HSE06-D3(BJ)//r²SCAN+rVV10 gives the reaction Cl* + H* → HCl(g) (recombinative desorption) at the two atoms of one dimer (Ge-Cl and Ge-H) on otherwise clean Si(001)-2×1, with its top two layers of Ge (2.36 nm² cell) (remark: r2SCAN+rVV10 missed its lab check on barriers) an activation barrier of 1.67 eV, a reverse barrier (from the adsorbed products) of 0.14 eV and an overall barrier (largest rise from any state to a later one, desorption included) of 1.87 eV.